First-principles data

At the r²SCAN level, Cu (copper) in Fm-3m, cubic (under uniaxial tension along [221], all other stress components relaxed) shows a distance between the Cu-Cu neighbours that the load stretches most (at 0% tensile strain) of 2.527 Å, a distance between the Cu-Cu neighbours that the load stretches most (at 1% tensile strain) of 2.552 Å, a distance between the Cu-Cu neighbours that the load stretches most (at 2.5% tensile strain) of 2.591 Å, a distance between the Cu-Cu neighbours that the load stretches most (at 5% tensile strain) of 2.664 Å, a distance between the Cu-Cu neighbours that the load stretches most (at 6.2% tensile strain) of 2.704 Å and a distance between the Cu-Cu neighbours that the load stretches most (at 7.5% tensile strain) of 2.746 Å.